1. gas-phase reaction HfI4 + Si(NH2)4 → Hf(NHSi(NH2)3)I3 + HI, second reactant: a molecular model of an amino group; surface modeled: silicon nitride: ωB97X-D3(BJ) H-I distance (new bond in the second product) 1.61 Å, H-I Mayer bond order (new bond in the second product) 0.99
2. decomposition of adsorbed Mo(HF)(NH)F to adsorbed Mo(NH)F and HF over the Mo/N-terminated (001) surface of β-Mo$_2$N: harmonic transition-state theory on optB88-vdW//rev-vdW-DF2 (remark: the same calculation in rev-vdW-DF2 missed its lab check on barriers) log10 of the forward rate constant in s⁻¹ (200 °C) 11.3, log10 of the forward rate constant in s⁻¹ (300 °C) 11.7, log10 of the forward rate constant in s⁻¹ (400 °C) 12.0, log10 of the backward rate constant in s⁻¹ (300 °C, per site at unit coverages) 10.7
3. clean ruthenium (0001) surface, ordered monolayer of the phosphonic acid C2H7O3P (R-PO(OH)2 → RPO3H* + ½ H2, R = ethyl), molecular coverage 4.54 nm⁻², 2 per periodic cell: optB88-vdW on rev-vdW-DF2 geometries (remark: not checked against measurements) reaction energy per molecule (from the uncoated surface and the gas, negative if favourable) -2.34 eV
4. gaseous BMe3(NH2Me): PBE0-D3(BJ) dipole moment 4.60 D, HOMO energy -7.33 eV, calculated HOMO-LUMO gap 6.75 eV, zero-point energy 482.2 kJ/mol, standard entropy at 298 K 376 J/(mol K), harmonic wavenumber of the strongest infrared band 1015 cm-1
5. substitutional fluorine impurity (F_O) in amorphous In-Ga-Zn-O of composition In:Ga:Zn = 10:1:1, mean over 3 sites with 4 In around the replaced O: DFT-HSE06 (remark: a learned potential made the glass; not checked against measurements; the sites that gave a value needn't be typical) reaction energy of filling the O vacancy (negative if favourable) (from ½F2, charge 0 when empty and +1 when filled, Fermi level at the conduction band minimum) -4.65 eV
6. fluorosilicate glass (SiOF) with 7 atomic percent fluorine (model composition Si$_{36}$F$_8$O$_{68}$), reaction Si-O + HF → Si-F + H-O of one molecule with one Si-O bond, one site chosen for a low-lying TS, d(Si–O) = 1.63 Å, ∠Si–O–Si = 132°, 4 O on the attacked Si, 2 Si on the leaving O: PBE0-D3(BJ) on r2SCAN+rVV10 geometries (remark: not checked against measurements; the glass is a bond-switching model) energy of the molecule beside the bond before it reacts (relative to the free gas and the empty glass) -0.41 eV
7. hydroxylated (101) face of α-cristobalite (SiO$_2$) bearing 4.9 Q³ silanols per nm², etch step (*O)GeF3 + HF(g) → *OH + GeF4(g) (HF breaking the last Ge-O back bond; once the site has reacted with 2 HF; Ge in place of the reacting Si atom; the site also has a dative bond to *OH), cell area 1.63 nm²: RPBE//r2SCAN+rVV10 (remark: not checked against measurements; the reference surface relaxed to a lower form) adsorption energy before reaction (negative if bound) -0.24 eV, reaction energy (from the separated reactants to the separated products) -0.50 eV, reaction energy (from the separated reactants to the separated products, at the best site found) -0.51 eV
8. isolated slab with 12 metal-atom layers built from bulk ferroelectric Pca21 HfO$_2$ in the (101) orientation, polar axis [001], adsorbed species: OH⁻ (positive face) and H⁺ (negative face), 1 each per 36 Å²: r2SCAN+rVV10 (remark: not checked against measurements) surface stress along the cell's 5.01 Å edge (positive if tensile) 0.48 N/m, surface stress perpendicular to the cell's 5.01 Å edge (positive if tensile) 5.68 N/m, magnitude of the shear surface stress along the cell's 5.01 Å edge 1.51 N/m
9. H(ads) on Mo(110) predosed with C to 9.1 atoms per nm², supercell area of 1.75 nm²: r2SCAN+rVV10//rev-vdW-DF2 (remark: the same calculation in rev-vdW-DF2 missed its lab check on clean surfaces; the surface itself rearranges; the layer rearranges into a lower form than its reference; may include a further rebuilding of the surface) formation energy (against H2(g)) -1.41 eV
10. substitutional nitrogen impurity (N_O) in amorphous In-Ga-Zn-O of composition In:Ga:Zn = 1:4:1, on a threefold-coordinated O site with Ga neighbors at 1.88, 1.89 and 2.00 Å in the pristine host: DFT-r2SCAN (remark: a learned potential made the glass; not checked against measurements, and a related check on crystals missed; one site in one model; may include the glass's own relaxation; includes a lasting rearrangement of the glass) transition level above valence band (+1/-1) 0.63 eV
11. bare TiN(100), reaction MoO2Cl2 → MoO2Cl* + Cl* at a full inhibitor layer of hexamethyldisilazane (bound by SiMe3(NHSiMe3) → Si2C6H18N* + ½ H2; 1.7 per nm²), less one molecule per cell,, 1.78 nm² cell, gas at 10 Pa: transition-state theory on r2SCAN+rVV10 (remark: not checked against measurements; its electronic state is in doubt; with estimated vibrations) Arrhenius activation energy of the reaction from the adsorbed state (400 °C) 0.85 eV, log10 of the prefactor of the reaction from the adsorbed state in s⁻¹ (400 °C) 13.2, log10 of the rate constant of the reaction from the adsorbed state in s⁻¹ (400 °C) 6.8, log10 of the reverse rate constant in s⁻¹ (400 °C) 9.6, log10 of the forward rate per site in s⁻¹, ignoring the reverse reaction (400 °C) 4.2
12. hydroxylated α-Al$_2$O$_3$(0001) surface with 15.3 bridging OH groups per nm², surface O atom (bonded to H and 2 Al, and to Ru of the adsorbate; donating 2 H bonds to O; level with the adsorbate-free surface's top heavy atom; one of 2 alike) beside the adsorbed product of the step O-H* + Ru(EtCp)2 → O-Ru(EtCp)* + EtCpH, surface concentration Γ = 0.73 nm⁻²: r2SCAN on r2SCAN+rVV10 geometries (remark: the product may have lower forms) Bader charge of O (ground state) -1.46 e, Bader charge of O (with the core hole, counting its charge) -0.93 e
13. thermal ALD of IrSi on Si-terminated IrSi(011) (axes b < a < c) from Ir(EtCp)(cod), then SiH2Cl2, doses: 10 Pa for 2 s then 100 Pa for 10 s, with 5 s purges, cod: 1,5-cyclooctadiene: a mean-field microkinetic model on rev-vdW-DF2 (worse than guessing on published processes) (remark: this model missed its lab check; growth from the precursor alone may be false; the model has no sink for the precursor's carbon, so any that stays limits growth; some by-products' volatility is assumed; no growth of IrSi, with solid C favoured; that may be false, as this functional puts deposition too far uphill) net Ir growth per cycle (400 °C) 0.00 atoms/nm², net Si growth per cycle (400 °C) 0.00 atoms/nm²
14. clean Si(001)-(2×1), reaction BH3(g) → BH2* + H* (dissociative adsorption) at facing atoms of two dimer rows (bare Si and bare Si), 2.36 nm² supercell: HSE06-D3(BJ)//r2SCAN+rVV10 (remark: not checked against measurements; the path was followed in a higher electronic state) reaction energy (from the separated reactants to the product) -2.34 eV
15. w-GaN with 18.8% Ge and 6.25% compensating vacancies on the cation sublattice, fully relaxed, single Ga$_{36}$Ge$_9$N$_{48}$ SQS: r2SCAN+rVV10 mean Bader charge of Ga 1.68 e, mean Bader charge of Ge 2.08 e, mean Bader charge of N -1.65 e
16. gas-phase reaction SiMe3(OMe) + HF → SiMe2F(OMe) + CH4: transition-state theory on r2SCAN-D4//PBE0-D3(BJ) (remark: not checked against measurements; the barrier from the reactants' complex may be much higher) log10 of the rate per molecule in s⁻¹ under 100 Pa of the co-reactant (200 °C) -9.9, log10 of the rate per molecule in s⁻¹ under 100 Pa of the co-reactant (300 °C) -7.8, log10 of the rate per molecule in s⁻¹ under 100 Pa of the co-reactant (400 °C) -6.2